* C12H8N4S4Zn [C2/c]: r2SCAN+rVV10 shifted to the HSE06 gap refractive index approximately perpendicular to (001) at a wavelength of 589 nm 1.86, n (E ∥ b, λ = 589 nm) 1.87, index of refraction at 7° to the a-axis for a wavelength of 589 nm 2.05